According to r2SCAN ΔSCF on r2SCAN+rVV10 geometries, a Si atom (bonded to H and 3 N) of intact adsorbed SiH(NMe2)3 on hydroxylated m-ZrO<sub>2</sub>(-111) slab with 4.5 bridge-bonded OH per nm² of surface (θ = 0.75 nm⁻²) (remark: its lab check passed, but had no case like this; a bond of the surface opens) has a Si 2p3/2 core-level binding energy (CLBE, from the surface's pre-adsorption vacuum level, aligned to one measured peak) of 106.43 eV.
At the HSE06 (partly with r2SCAN force constants) + T-matrix and Boltzmann transport level, a Mo<sub>B</sub> center in cubic boron arsenide [#216] (charge-neutral paramagnetic centers with 1 unpaired electron, N<sub>def</sub> = 1×10^20 cm^-3) (remark: the same calculation in r2SCAN missed its lab check; leaves out scattering by the defect's spin or reorientation; rough, as its electronic state depends on the k-points) shows a lattice thermal conductivity (LTC) at T = 200 K of 163 W m-1 K-1, a lattice thermal conductivity (LTC) at T = 400 K of 109 W m-1 K-1 and a lattice thermal conductivity (LTC) at T = 600 K of 89.4 W m-1 K-1.